Within r2SCAN+rVV10, Li$_4$Y$_3$PuTe$_8$ (space group R$\bar{3}$m, #166) is found to have a site-projected magnetic moment of Pu of 4.95 μB.
Within r²SCAN, Sc$_4$Co$_2$IrCu (space group R$\bar{3}$m, #166) is found to have a mean Bader basin volume V$_{Bader}$ of Sc of 10.7 Å3, a mean Bader basin volume V$_{Bader}$ of Co of 19.9 Å3, a mean Bader basin volume V$_{Bader}$ of Ir of 27.4 Å3 and a mean Bader basin volume V$_{Bader}$ of Cu of 21.3 Å3.